Computed values

double perovskite Sr$_2$NiWO$_6$ [I4/m] | r2SCAN+U with the gap of HSE06, with independent particles | film's extinction coefficient k at 193 nm: 1.55 | film's refractive index n at 193 nm: 1.66
Zn$_2$Ga$_{10}$SiAs$_2$Te$_{13}$ [P1] | r²SCAN | shear modulus: 16 GPa | Young's modulus: 38 GPa
lithium calcium nickel nitride (LiCa$_2$NiN$_2$) [Pmmm], wavelength: 5000, thickness: 10 | r2SCAN, from the optical spectrum | plasma energy of the free electrons: 2.79 eV
Hf$_6$MoZn$_5$ intermetallic [Cmmm] | r²SCAN | density: 11.62 g/cm³ | energy above competing phases: -14 meV/atom | cohesive energy: 4.55 eV/atom | states at Fermi level: 0.63 per eV per atom
TlNbI$_3$Br$_3$ [R3], (0001) slab | r2SCAN+rVV10 | surface energy: 0.11 J/m²
lithium nickel titanium oxide (Li$_3$Ni$_7$TiO$_{11}$) [P1], (01$\bar{1}$) slab | r²SCAN | surface energy: 1.39 J/m²
strontium bismuth telluride (Sr$_4$Bi$_3$Te) [Im$\bar{3}$m] | r2SCAN+rVV10 | formation energy: -1.08 eV per atom
MoRuB4 [Pmmn] | GGA-PBEsol | phonon-limited resistivity at 300 K along the best direction: 5.11 μΩ cm | ratio of the highest to the lowest resistivity by direction: 6.86 | phonon-limited resistivity at 77 K by Ziman's formula: 0.62 μΩ cm | rise of the phonon-limited resistivity with temperature at 300 K: 0.477 % per K | Drude lifetime of the electrons at 300 K: 23.9 fs | plasma energy in PBEsol: 4.47 eV
cadmium telluride (CdTe) [P6$_4$22] | r2SCAN's bands fitted to HSE06's (with spin-orbit coupling) | band gap of the bands used, in HSE06 with spin-orbit coupling: 0.81 eV
potassium gallium telluride (KGaTe$_2$) [C2/c] | r2SCAN+rVV10 (remark: without LO-TO splitting) | highest zone-center phonon: 233 cm⁻¹
Sn4Sb2Te [R-3m] | HSE06 with spin-orbit coupling | band gap by HSE06 with spin-orbit coupling: 0.00 eV | inversion energy by HSE06 (negative if inverted): -0.96 eV | topological band gap by HSE06: 0.00 eV
lutetium titanium oxide (Lu$_2$Ti$_2$O$_7$) [P2$_1$] | r2SCAN+U | formation energy: -3.64 eV per atom
ZnGa4ON4 [P3m1] | r²SCAN | magnetic moment: 0.00 μB per atom
ScHf4Ir3Pt2Sn2Bi2Te [Imm2] | HSE | calculated least direct gap: 0.65 eV
ordered Cu$_2$Se$_{2.5}$S$_{0.5}$ [Pmmn], (101) slab | r²SCAN | surface energy: 0.34 J/m²
Dy$_2$Ni$_2$Sn intermetallic [P4/mbm] | r²SCAN (remark: 4f moments left out) | magnetic moment: 0.00 μB per atom
ZnSiN2 [I-42d] | HSE | calculated least direct gap: 4.77 eV | density: 4.92 g/cm³ | energy above competing phases: 10 meV/atom
BaAgTiSbO6 [F-43m] | r²SCAN | shear modulus: 106 GPa | Young's modulus: 267 GPa
rubidium barium oxide (RbBa$_3$O$_2$) [Pmmn], (101) slab | r²SCAN | surface energy: 0.19 J/m²
hexagonal WC [P$\bar{6}$m2] | r²SCAN | shear modulus: 297 GPa | Young's modulus: 715 GPa; vs lab value: shear modulus 282 GPa (hexagonal), Young's modulus 720 GPa (298 K)
Y$_4$N$_3$S [R$\bar{3}$m] | r2SCAN+rVV10, for the best-conducting or the mean polarisation | photon energy at which transitions between bands give an ε2 of 1 for the best-conducting or the mean polarisation: 0.36 eV | energy of the lowest plasmon for the best-conducting or the mean polarisation: 1.70 eV
Zr$_3$B$_4$Se [P$\bar{6}$m2] | r²SCAN | shear modulus: 171 GPa | Young's modulus: 400 GPa
Zr$_4$O$_5$N$_2$ [I4cm] | r²SCAN | density: 5.97 g/cm³ | energy above competing phases: 1 meV/atom | cohesive energy: 7.36 eV/atom
magnesium zinc arsenide (Mg$_2$ZnAs$_2$) [Fdd2], (100) slab | r2SCAN+rVV10 | surface energy: 0.64 J/m²
barium vanadium oxide (Ba$_2$V$_2$O$_5$) [P4/mmm] | r²SCAN | calculated band gap: 0.00 eV
Sr$_2$Si$_5$N$_8$ [Cc], temperature: 300 | Boltzmann equation in r2SCAN | mean width of the phonons, as a share of their frequency, at 300 K by the Boltzmann equation in r2SCAN: 0.78 % | share of the lattice thermal conductivity that is tunnelling between modes at 300 K by the Boltzmann equation in r2SCAN: 4.94 %
iron aluminum germanide (Fe$_4$AlGe) [C2/m] | r²SCAN | density: 7.20 g/cm³ | energy above competing phases: 39 meV/atom | cohesive energy: 4.46 eV/atom | states at Fermi level: 0.42 per eV per atom
CuAu-ordered Ga$_{0.5}$Al$_{0.5}$N, temperature: 300, grain: 20, mass of: Ga, mass: 27.0 | Boltzmann equation in r2SCAN, with Ga's mass set to 27 | share of the lattice thermal conductivity that is tunnelling between modes at 300 K by the Boltzmann equation in r2SCAN, with one element's mass changed: 0.00 % | share of the heat-carrying phonons' scattering that is by four-phonon collisions at 300 K by the Boltzmann equation in r2SCAN, with one element's mass changed: 2.0 % | free path beyond which half of the heat is carried at 300 K by the Boltzmann equation in r2SCAN, with one element's mass changed: 182.6 nm | lattice thermal conductivity along a at 300 K by the Boltzmann equation in r2SCAN, with one element's mass changed: 239.86 W/(m K) | lattice thermal conductivity along b at 300 K by the Boltzmann equation in r2SCAN, with one element's mass changed: 239.86 W/(m K) | lattice thermal conductivity along c at 300 K by the Boltzmann equation in r2SCAN, with one element's mass changed: 230.19 W/(m K)
InGeTe3 [P-31m] | r2SCAN+rVV10 | formation energy: -0.26 eV per atom
strontium gallium phosphide (SrGaP) [Pnma] | r²SCAN | formation energy: -0.68 eV per atom
strontium calcium bismuth fluoride (Sr$_6$CaBi$_2$F$_{10}$) [Cmmm] | r²SCAN | width of the clear window above the lowest plasmon: 1.71 eV | width of the hyperbolic range of photon energy: 1.96 eV | chroma C*: 72 | lightness L*: 69 | redness a*: 19 | yellowness b*: 69
barium thallium oxide (BaTl$_2$O) [P4/nmm] | r²SCAN | magnetic moment: 0.00 μB per atom